Compound & Case & Method & Remark & N(E) within ~0.4 eV of E_F [states/eV per atom] \\
\hline
Mo1 Se1 Ta1 Te3 & 2D sheet & DFT (PBEsol) & doubtful & 0.592 \\